| Crystal | Symmetry | Case | Theory | Remark | Lowest resonant phonon-scattering frequency, sharp or broad, from the scattering phase shifts [THz] |
|---|---|---|---|---|---|
| ZnInGaO4 | R3m | Ir substituting for Zn (Ir_Zn), ordered model, charge +3 | r²SCAN + T-matrix | not checked against measurements; the defect's scattering is probably a little low; a charged defect's resonance can depend on the cell's size; the real, disordered material conducts heat much less well | 2.3 |
| 3C-SiC | F-43m | Sn on Si's site, neutral | PBEsol (partly with r²SCAN force constants) + T-matrix | not checked against measurements; from a small supercell, whose images affect the defect strongly | 4.6 |